Computed values

formula  space group  system  theory  remark  result
Ti2HfSb  No. 11  -  r2SCAN  -  cell length a 3.937 Å; unit cell dimension b 3.941 Å; unit-cell edge length c 10.24 Å; ρ 8.434 g/cm³; average nearest-neighbor distance ⟨dNN⟩ 2.840 Å; mean Sb–neighbor distance (9 nearest neighbors) 2.897 Å
(11-20) CoIr surface  No. 187  5.3 Å film  PBEsol  -  net magnetization 1.10 μB per atom
Al5Se8  -  thin (001)-oriented layer, about 10 Å thick, with Te for the outermost Se  HSE06  -  calculated band gap Eg 0.00 eV
TiRb2F5  No. 123  titanium-site ruthenium, 1 in 4  r2SCAN  -  cell length a 6.254 Å; unit-cell edge length c 3.964 Å; average of the 6 shortest interatomic distances from the doping site 2.069 Å; relative variation of the volume per atom -0.203 %
Ga5InSe5S  No. 8  2D slab, 1 layer  rVV10  doubtful  electron affinity (EA) 4.35 eV
HgAu2SiSTe2Se  No. 8  -  PET-OMat-S (machine-learned potential)  doubtful: the cell and its end members may not have kept one structure  enthalpy of mixing ΔH_mix from the Cm end members Au2HgSiSSe3 and Au2HgSiSTe3 4.721 meV atom⁻¹
Ni6PdPt2  No. 136  palladium-site zinc, 1 in 4  PET-OMat-S (machine-learned potential)  -  substitution energy E_sub -0.71 eV
Mg2FeGa3  Cmcm  (010) surface, 8.5 Å film  optPBE-vdW  -  E_vac − EF 3.96 eV
NbZr4C5  No. 166  carbon-site nitrogen (site 1 of 3), 5% N  r2SCAN  -  cell length a 3.292 Å; unit-cell edge length c 40.35 Å; average of the 6 shortest interatomic distances from the doping site 2.344 Å; relative variation of the volume per atom -0.369 %
PdGaO2  R-3m  -  PBEsol  -  density of states within about 0.2 eV of the Fermi energy 0.121 states/eV per atom; Hill shear modulus 76.67 GPa; aggregate Young's modulus Y (VRH) 202.4 GPa; C11 275.9 GPa; C12 110.7 GPa; C13 103.2 GPa
(010) NiPS surface  No. 14  5.5 Å film  SOGGA  doubtful: it includes the strain energy of another functional's geometry  γ_surf 0.91 J m-2
ordered InAs0.25Sb0.75  No. 6  neutral native antimony interstitial, 32-atom cell  HSE06  -  calculated HOMO-LUMO energy gap ΔEHL 0.000 eV